We ran DD-r2SCANH with spin-orbit coupling on KInO2 (space group R-3m) and found that its calculated E_gap is 5.0 eV.